Computed values

Compound	System	Method	Remark	Result
H-passivated Si(001)-2×1, except at the reaction site, with a single Ge atom in the closest non-bonded top-layer site of the same type	reaction Ge2H6(g) → GeH3* + GeH3* (dissociative adsorption) at the two atoms of one dimer (bare Si and bare Si), in-plane supercell area 2.36 nm²	RPBE//r2SCAN+rVV10	not checked against measurements	adsorption energy before reaction (negative if bound) 0.23 eV; reaction energy (from the separated reactants to the product) -1.86 eV
Si(111), with one H on each top Si atom	etch step (*Si)GeH3 + HCl(g) → *SiH + GeH3Cl(g) (HCl breaking the last Ge-Si back bond), 1.15 nm² cell	r2SCAN+rVV10	not checked against measurements	adsorption energy before reaction (negative if bound) -0.14 eV; reaction energy (from the separated reactants to the separated products) -0.21 eV; reaction energy (from the separated reactants to the adsorbed products, before desorption) -0.34 eV; desorption energy of the gaseous product 0.13 eV